## Ag [Fm-3m], Ga-In pair (Ga on Ag's site and In on Ag's site), 108-site supercell, 3.06 Å apart, on lattice sites 2.90 Å apart, sharing 4 host neighbours
r²SCAN results
nearest In–Ag separation: 2.92 Å
In off-site displacement: 0.02 Å